{"formula": "OH-terminated amorphous HfO2 (6.7 OH nm⁻²)", "case": "surface O atom (bonded to H and Hf, and to Si of the adsorbate; accepting an H bond from O; level with the adsorbate-free surface's top heavy atom) beside intact adsorbed SiF2, surface coverage 0.84 nm⁻²", "xc": "r2SCAN on r2SCAN+rVV10 geometries", "remark": "one small patch, and a learned potential made the glass", "Bader charge of O (ground state) [e]": -1.46, "Bader charge of O (with the core hole, counting its charge) [e]": -0.93}